cubic ThN (100) on cubic BaS (100)
functional: r²SCAN+rVV10
remark: this method failed a lab check: work of separation
work of interfacial separation: 0.739 J/m^2

Cmcm CrB(010) on F-43m TiCoSb(100)
functional: r²SCAN+rVV10
remark: this method failed a lab check: work of separation
work of interfacial separation: 3.57 J/m^2